| Crystal | Symmetry | System | Theory | Remark | Result |
|---|---|---|---|---|---|
| Sn4SSe6Te | P3m1 | +1.5% uniaxial strain along [11-20] | r²SCAN+D3(BJ) | - | DOS near EF (about ±0.4 eV) 0.130 states/eV per atom; E(ε) − E(0) 1.438 meV per atom; uniaxial stress (tension positive) 1.156 GPa |
| RuScNa2O6 | Fm-3m, #225 | - | LDA | - | V/N 11.6 Å³ per atom |
| C8H12P4 | P-1, #2 | - | rVV10 | doubtful | mh* (harmonic average over directions) 1.253 m_e |
| ordered GaTe0.5Se0.5 | P63mc, #186 | -1.6% equibiaxial strain in (0001) | rev-vdW-DF2 | - | E(ε) − E(0) 4.377 meV per atom; mean biaxial stress (tension positive) -1.538 GPa |